crystal	space group	case	theory	remark	result
AlBN2	-	O substituting for N (next to 2 B) in a sheet, 1 in 16	HSE06	doubtful	net spin moment of the cell 1 μB
Al2AsBi	P3m1, No. 156	neutral As-on-Al antisite (AsAl) (next to 1 As and 3 Bi), supercell size: 36 atoms	PBE+D3(BJ)	doubtful	net spin moment of the cell 0.242 μB; largest spin moment on one atom 0.066 μB
galena (PbS)	Fm-3m	neutral S-on-Pb antisite, 32-atom cell	PBE	-	net spin moment of the cell 2 μB; largest spin moment on one atom 0.419 μB
LiCrPBr	P3m1	S substituting for Br, 1 in 9	PBE	-	net spin moment of the cell 26 μB; largest spin moment on one atom 3.386 μB
TaCo2	Fd-3m, No. 227	Fe-for-Co substitution (FeCo), 1/16 substitution	PBE	doubtful	net spin moment of the cell 6.332 μB
Al3As2Sb	Imm2, No. 44	neutral Sb vacancy (VSb), supercell size: 30 atoms	PBEsol	doubtful: the moment doesn't fit the electron count, so bands are partly filled on this k-mesh	net spin moment of the cell 0.750 μB; largest spin moment on one atom 0.038 μB
Sc4Y2O9	R3, No. 146	N-for-O substitution (NO) (site 3 of 5), doped with 11.1% nitrogen	PBEsol	-	net spin moment of the cell 1 μB; largest spin moment on one atom 0.581 μB
CrVS4	P-6m2	neutral Cr-on-V antisite, 24-atom cell	PBE+D3(BJ)	doubtful	net spin moment of the cell 0.642 μB
Ge3Si3N8	Pm	B substituting for Si (site 1 of 3), 1 in 6	PBE	doubtful	net spin moment of the cell 0.486 μB; largest spin moment on one atom 0.189 μB
CsO	Immm	N substituting for O, 1 in 16	PBEsol	-	net spin moment of the cell 1 μB; largest spin moment on one atom 0.305 μB
In3PAsSb	P3m1	neutral As vacancy, 24-atom cell	PBEsol	doubtful: the moment doesn't fit the electron count, so bands are partly filled on this k-mesh	net spin moment of the cell 0.539 μB; largest spin moment on one atom 0.059 μB
PbFCl-type SrFBr	-	S-for-Br substitution (SBr), 1/8 substitution	RPBE	-	net spin moment of the cell 1 μB; largest spin moment on one atom 0.877 μB
ZnS (zinc(II) sulfide)	P3m1, No. 156	Ga-for-Zn substitution (GaZn), 1/18 substitution	PBE	doubtful: the moment doesn't fit the electron count, so bands are partly filled on this k-mesh	net spin moment of the cell 0.782 μB; largest spin moment on one atom 0.218 μB
MgCoGeO4	Imma, No. 74	Al-for-Ge substitution (AlGe), 1/4 substitution	PBEsol+U	doubtful	net spin moment of the cell 0.000 μB; largest spin moment on one atom 2.805 μB
BeCo	Pm-3m	As substituting for Be, 1 in 16	LDA	doubtful	net spin moment of the cell 2.28 μB
2H-tungsten(IV) selenide	P63/mmc, No. 194	As-for-Se substitution (AsSe), +4.5% biaxial strain in the (0001) plane, 1/16 doping	HSE06	doubtful	net spin moment of the cell 0.000 μB; largest spin moment on one atom 0.000 μB